First-principles data

## clean Pd(111), etch step CCl4(g) → CCl3 (on 2 Pd) + Cl (on 3 Pd), where the CCl3 is held only through its Cl, with no bond from its C to the surface (CCl4 breaking its C-Cl bond), 1.05 nm² supercell
RPBE//r²SCAN+rVV10 results
remark: not checked against measurements; a far lower form of the product probably exists; its electronic state is in doubt
energy of reaction, separated reactants to product: 0.53 eV

## a-SiO₂ with a surface OH coverage of 4.1 per nm², reaction O-H* + Ru(EtCp)2 → O-Ru(EtCp)* + EtCpH (Ru(EtCp)2 = bis(ethylcyclopentadienyl)ruthenium) at a full inhibitor layer of CF3COOH (bound by CF3COOH + OH* → C2O2F3* + H2O; 3.4 per nm²), less one molecule per cell,, surface cell area 1.45 nm²
rev-vdW-DF2//r²SCAN+rVV10 results
remark: not checked against measurements; one patch of a glass that a learned potential made; the slab has a lower form
ΔE, separated reactants → adsorbed products: 1.19 eV

## Ti(OiPr)4 adsorbed on 4H-SiC(0001), with one H on each top Si atom, undissociated, 0.64 molecules/nm²
r²SCAN+rVV10 results
remark: not checked against measurements
adsorption energy E_ads (negative = exothermic): -0.74 eV

## layered h-Al₀.₇₅Sc₀.₂₅N (constrained flat) doped with 2.08 cat.% Mg and with O on 2.08% of the anion sites, fully relaxed, single Al₃₅Sc₁₂MgN₄₇O SQS
DFT (LDA) results
remark: the same calculation in HSE06 missed its lab check
calculated electronic band gap (counting any defect levels): 1.7 eV

## wurtzite Ga0.75Sc0.25N with Gd on 4.17% of the cation sites, stress-free, one quasi-random Ga34Sc12Gd2N48 cell, lowest unconstrained path found for polarization reversal in 48 formula units
DFT (LDA) results
remark: not checked against measurements
switching barrier Eb: 85.9 meV per formula unit

## a-InGaZnO₄ at a low density of 5.53 g/cm³, Ga atom (bonded to 4 O; 3.29 Å from the defect) at interstitial H (charge -1; as H on metal; nearest metals Zn at 1.7 Å, Zn at 1.7 Å, Ga at 3.3 Å, Zn at 3.5 Å and In at 3.7 Å)
LAK on r²SCAN geometries results
remark: such values missed their lab check; a learned potential made the glass; usually not the lowest form at this charge
⁷¹Ga quadrupole coupling constant (C_Q): 17.8 MHz

## β-Si3N4(0001) with 6.0 NH2 and 6.0 NH per nm², gain peak (mostly the antisymmetric deformation of CH3 bonded to N) in the infrared difference spectrum (after less before, reacting groups only, field normal to the surface, 20 cm-1 line width) of the step N-H* + Hf(NMe2)4 → N-Hf(NMe2)3* + HNMe2, 1.5 nm² cell
r²SCAN+rVV10 results
remark: such values missed their lab check in r2SCAN+rVV10; the product may have lower forms
harmonic frequency: 1499 cm^-1

## BCl3 adsorbed on Si(110), with one H on each top Si atom, coverage 0.80 per nm², intact
r²SCAN+rVV10 results
surface deformation energy: 0.00 eV
adsorbate deformation energy: 0.00 eV
adsorbate-surface interaction energy relative to the deformed fragments: -0.28 eV
nonlocal vdW term of the adsorption energy: -0.20 eV
zero-point energy change upon adsorption (ΔZPE): 0.01 eV
highest harmonic wavenumber of the adsorbate: 943 cm^-1

## trigonal Cu₂Al₃ (space group #164), relaxed using the r2SCAN functional
PBEsol + Boltzmann transport with a constant relaxation time results
remark: the same calculation in r2SCAN missed its lab check on Hall coefficients for a constant mean free path
initial slope dρ_H/dB of the ordinary Hall resistivity for B ∥ a at 295 K (negative if electron-like): 1.84 ×10⁻¹⁰ m³/C
low-field ordinary RH (295 K, H ∥ c): 1.65 ×10⁻¹⁰ m³/C
direction-averaged ordinary low-field Hall coefficient RH at 295 K (negative for electrons): 1.78 ×10⁻¹⁰ m³/C

## substitutional C at a site 3.1 Å below the W(100) surface, C displaced from the lattice site after relaxation
r²SCAN+rVV10 on rescaled rev-vdW-DF2 geometries results
remark: the same calculation in rev-vdW-DF2 missed its lab check on pure metals
substitutional incorporation energy (C supplied by gaseous CH₄ minus 2 H₂, displaced W going to crystalline W): 4.62 eV
energy of the impurity at this site relative to the same kind of site 4.6 Å deep (negative means more stable here): 0.00 eV

## V_O with added Se near the a-SiO₂/a-InGaZnO₄ interface (model 2), distance from interface 1 into the amorphous InGaZnO₄: 1.2 Å
DFT-r2SCAN results
remark: one site in one model; the defect moves or rebonds away from this site; a nearby site is lower; a lower structure may be missing; its depth differs with its charge; not checked against measurements
passivation reaction energy (negative if exothermic) exchanging atoms with trigonal Se (Fermi level at mid-gap of amorphous InGaZnO4): 0.18 eV
ΔE for passivation by H₂Se with H₂ released, negative if exothermic, EF at mid-gap of a-InGaZnO₄: 0.02 eV

## F on O's site in amorphous In-Ga-Zn oxide (In:Ga:Zn = 5:1:3), at an O site originally bonded to Ga at 1.79 Å, Zn at 1.88 Å, In at 2.10 Å, Fermi level at the conduction band minimum, against ½F2 and ½O2
HISS results
remark: a learned potential made the glass; not checked against measurements; one site in one model
energy required to form the defect in charge state +1: -0.93 eV